crystal, symmetry, system, functional, result
PdVSe4, P63/mmc, "double counting: fixed, bands: r2scan, kelvin: 600", "r²SCAN+DMFT at 600 K with a fixed double counting, paramagnetic", "DMFT spectral gap in the paramagnetic state 0.0 eV; max. long-lived local moment m_z (DMFT, PM phase) 0.80 μB; maximum DMFT instantaneous local moment √⟨m_z²⟩ 1.94 μB"
Ti8Ni2CaNaN12, "C2/m, no. 12", "double counting: fixed, bands: pbesol, kelvin: 600", "PBEsol+DMFT at 600 K with a fixed double counting, paramagnetic", "DMFT spectral gap in the paramagnetic state 0.0 eV; mass enhancement m*/m from DFT+DMFT 3.43; DMFT electronic specific heat coefficient per formula unit 99.0 mJ/(mol K²); max. long-lived local moment m_z (DMFT, PM phase) 0.63 μB; maximum DMFT instantaneous local moment √⟨m_z²⟩ 1.36 μB"
VNb2N3, "P-6m2, no. 187", "double counting: following, bands: r2scan, kelvin: 600", "r²SCAN+DMFT at 600 K, paramagnetic", "DMFT spectral gap in the paramagnetic state 0.0 eV; max. long-lived local moment m_z (DMFT, PM phase) 0.98 μB; maximum DMFT instantaneous local moment √⟨m_z²⟩ 1.97 μB"
CoCr3Te6, P-31m, "double counting: fixed, kelvin: 600", "r²SCAN+DMFT at 600 K with a fixed double counting, paramagnetic", "DMFT spectral gap in the paramagnetic state 0.0 eV; max. long-lived local moment m_z (DMFT, PM phase) 3.37 μB; maximum DMFT instantaneous local moment √⟨m_z²⟩ 3.60 μB"